First-principles data

Crystal, Symmetry, Case, Functional, Remark, Energy of formation [eV]
rock-salt BrRb, Fm-3m, "Li_i[0], 32-atom cell, Br-rich", DFT (r2SCAN), doubtful, 1.5